Calculated properties

thulium cobalt germanide TmCo2Ge2 (I4/mmm) / DFT (r2SCAN) / field gradient Vzz (Co): -3.14 ×10²¹ V/m² / field gradient's asymmetry (Co): 0.00 / quadrupole coupling size (Co): 31.9 MHz / highest NQR line (Co): 6.84 MHz / field gradient Vzz (Ge): 6.34 ×10²¹ V/m² / field gradient's asymmetry (Ge): 0.00
Cu3I2O4Sr2 (I4/mmm) / r2SCAN+U / field gradient Vzz (Sr): -0.60 ×10²¹ V/m² / field gradient's asymmetry (Sr): 0.02 / quadrupole coupling size (Sr): 4.41 MHz / highest NQR line (Sr): 0.734 MHz / field gradient Vzz (O): 8.18 ×10²¹ V/m² / field gradient's asymmetry (O): 0.71
MnV4S8 (F-43m) / DFT (r2SCAN) / field gradient Vzz (Mn): 0.00 ×10²¹ V/m² / field gradient Vzz (V): -0.56 ×10²¹ V/m² / field gradient's asymmetry (V): 0.00 / quadrupole coupling size (V): 0.706 MHz / highest NQR line (V): 0.151 MHz
AgCuIn2Te2Se2 (C2) / r2SCAN+rVV10 / field gradient Vzz (Ag): -1.59 ×10²¹ V/m² / field gradient's asymmetry (Ag): 1 / field gradient Vzz (Cu): -1.27 ×10²¹ V/m² / field gradient's asymmetry (Cu): 0.35 / quadrupole coupling size (Cu): 6.74 MHz / highest NQR line (Cu): 3.44 MHz
calcite-type GaBO3 (R-3c) / DFT (r2SCAN) / field gradient Vzz (Ga): -1.70 ×10²¹ V/m² / field gradient's asymmetry (Ga): 0.00 / quadrupole coupling size (Ga): 7.05 MHz / highest NQR line (Ga): 3.52 MHz / field gradient Vzz (B): 2.85 ×10²¹ V/m² / field gradient's asymmetry (B): 0.00
barium rhodium niobium oxide BaRhNbO6 (C2) / DFT (r2SCAN) / field gradient Vzz (Rh): 10.3 ×10²¹ V/m² / field gradient's asymmetry (Rh): 0.15 / field gradient Vzz (Nb): 8.07 ×10²¹ V/m² / field gradient's asymmetry (Nb): 0.40 / quadrupole coupling size (Nb): 62.4 MHz / highest NQR line (Nb): 10.3 MHz
Ba3Th2PuN6 (C2/m) / DFT (r2SCAN) / field gradient Vzz (Th): 45.9 ×10²¹ V/m² / field gradient's asymmetry (Th): 0.02 / quadrupole coupling size (Th): 3450 MHz / highest NQR line (Th): 1035 MHz
C16H20Cl2FeMnN6O2 (P-1) / r2SCAN+rVV10 / field gradient Vzz (O): -12.4 ×10²¹ V/m² / field gradient's asymmetry (O): 0.82 / quadrupole coupling size (O): 7.65 MHz / highest NQR line (O): 2.08 MHz / field gradient Vzz (Cl): 4.96 ×10²¹ V/m² / field gradient's asymmetry (Cl): 0.41